1. CaO₅Ti₂ (C2): r²SCAN 3d-projected electron count per Ti site in the occupied bands 2.0, Ti 3d-band center vs. VBM (occupied states) -3.49 eV, 2p-projected electron count per O site in the occupied bands 5.0, O 2p-band center vs. VBM (occupied states) -2.62 eV